* the intermediate in the aqueous cleavage of the Si-Sb bond of SiH2(OH)-SbH2 (a cluster model of antimony-doped silicon) by HF with H3O⁺, 3 further explicit waters, etchant at 1 mol/L, its parts already together, associative path; at this point: adduct: B3LYP-D4/C-PCM length of the Si–Sb bond to the leaving group 2.617 Å, d(Si–F) of the new bond 1.860 Å, bond angle between the newly attached and departing groups 92 deg